First-principles data

[HSE06] galena (PbS) (space group Fm-3m), Ir on Pb's site: shortest Ir–S bond length, q = +1 = 2.41 Å, Δr(Ir) from the lattice site, q = +1 = 0.01 Å